Crystal	System	Functional	Remark	Thermochemical threshold energy at 0 K [eV]
the gas-phase dissociative electron attachment e⁻ + WCl3Br → WCl2Br⁻ + Cl	-	r2SCAN-D4//ωB97X-D3(BJ)	not checked against measurements	2.23
gas-phase dissociative ionization e⁻ + Te(SiMe3)Cl → Te(SiMe3)⁺ + Cl + 2 e⁻	-	PBE0-D3(BJ)//ωB97X-D3(BJ)	not checked against measurements	10.51
the gas-phase dissociative ionization e⁻ + Ta(NtBu)(NEt2)3 → Ta(NEt2)3⁺ + NtBu + 2 e⁻	-	r2SCAN-D4//ωB97X-D3(BJ)	not checked against measurements	10.60
gas-phase dissociative electron attachment e⁻ + Ta(OMe)3 → Ta(OMe)2 + OCH3⁻	-	r2SCAN-D4//ωB97X-D3(BJ)	not checked against measurements; a ground state's spin is unsure	3.20
gas-phase dissociative ionization e⁻ + Rh(Me-amd)(C2H4) → Rh(C2H4)⁺ + Me-amd + 2 e⁻	Me-amd: N,N'-dimethylacetamidinato	r2SCAN-D4//ωB97X-D3(BJ)	not checked against measurements	10.33
gas-phase ion-pair formation e⁻ + Rh(allyl)(CO)3 → Rh(CO)3⁻ + allyl⁺ + e⁻	-	ωB97M-V//ωB97X-D3(BJ)	not checked against measurements	8.16
gas-phase ion-pair formation e⁻ + Ru(C2Me2)(CO)3 → Ru(CO)3⁻ + MeC≡CMe⁺ + e⁻	C2Me2: 2-butyne	ωB97M-V//ωB97X-D3(BJ)	not checked against measurements	9.48
gas-phase ion-pair formation e⁻ + Ga(MeCp)Me2 → Ga(MeCp)Me⁺ + CH3⁻ + e⁻	-	PBE0-D3(BJ)//ωB97X-D3(BJ)	not checked against measurements	8.36
the gas-phase ion-pair formation e⁻ + CdO → Cd⁺ + O⁻ + e⁻	-	CCSD(T)//ωB97X-D3(BJ)	not checked against measurements; the neutral has a lower form	8.19
the gas-phase ion-pair formation e⁻ + InBr3(OMe2) → InBr3⁻ + Me2O⁺ + e⁻	-	r2SCAN-D4//ωB97X-D3(BJ)	not checked against measurements	7.87
gas-phase DEA channel B(SH)3 + e⁻ → B(SH)2 + SH⁻	-	CCSD(T)//ωB97X-D3(BJ)	not checked against measurements	2.03
gas-phase dissociative ionization e⁻ + 1-C6H12 → CH3CH2CH2CHCHCH2 + H⁺ + 2 e⁻	parent molecule: 1-hexene	CCSD(T)//ωB97X-D3(BJ)	-	17.21
electron-induced fragmentation of a free Zn(CF3) molecule into a singly charged zinc cation, neutral CF3 and 2 outgoing electrons	-	CCSD(T)//ωB97X-D3(BJ)	not checked against measurements	10.14
gas-phase dissociative ionization e⁻ + InMe(OH) → In(OH) + CH3⁺ + 2 e⁻	-	CCSD(T)//ωB97X-D3(BJ)	not checked against measurements	10.39
gas-phase ion-pair dissociation e⁻ + SnF3 → SnF2⁺ + F⁻ + e⁻	-	PBE0-D3(BJ)//ωB97X-D3(BJ)	not checked against measurements	10.29
gas-phase dissociative ionization e⁻ + AlMe(NMe2)2 → AlMe(NMe2) + NMe2⁺ + 2 e⁻	-	r2SCAN-D4//ωB97X-D3(BJ)	not checked against measurements; a ground state's spin is unsure; the ion is taken intact, though it has a lower isomer	12.20
gas-phase dissociative ionization e⁻ + HfMe(NMe2) → HfMe + NMe2⁺ + 2 e⁻	-	CCSD(T)//ωB97X-D3(BJ)	not checked against measurements; the spin-orbit correction may lower a closed shell slightly too much; a ground state's spin is unsure; the ion is taken intact, though it has a lower isomer	13.04
OAc⁻ formation from gaseous Ni(OAc)2 by electron-induced ion-pair dissociation, leaving Ni(OAc)⁺	-	PBE0-D3(BJ)//ωB97X-D3(BJ)	not checked against measurements; a ground state's spin is unsure	8.89
gas-phase ion-pair formation e⁻ + GeCl(NMe2)2 → GeCl(NMe2)⁺ + NMe2⁻ + e⁻	-	ωB97M-V//ωB97X-D3(BJ)	not checked against measurements	8.72
gas-phase dissociative ionization e⁻ + AlMeI2 → AlMeI⁺ + I + 2 e⁻	-	ωB97M-V//ωB97X-D3(BJ)	not checked against measurements	10.14
gas-phase DEA channel SiH3(CF3) + e⁻ → SiH3 + CF3⁻	-	r2SCAN-D4//ωB97X-D3(BJ)	not checked against measurements	1.80
the gas-phase dissociative electron attachment e⁻ + Si(allyl)F3 → SiF3⁻ + allyl	-	B2GP-PLYP-D3(BJ)//ωB97X-D3(BJ)	not checked against measurements	1.26
the gas-phase dissociative ionization e⁻ + GaMe(CF3) → Ga(CF3) + CH3⁺ + 2 e⁻	-	B2GP-PLYP-D3(BJ)//ωB97X-D3(BJ)	not checked against measurements	11.06
the gas-phase dissociative ionization e⁻ + HfF2(OH)2 → HfF(OH)2⁺ + F + 2 e⁻	-	r2SCAN-D4//ωB97X-D3(BJ)	not checked against measurements	13.83